Computed values

crystal & space group & system & method & calculated energy gap [eV] \\
\hline
Al3BN4 & P-6m2 & - & HSE06 & 3.49 \\
orthorhombic Mg2TiO4 & Imma, no. 74 & external pressure of 4 GPa & HSE06 & 5.20 \\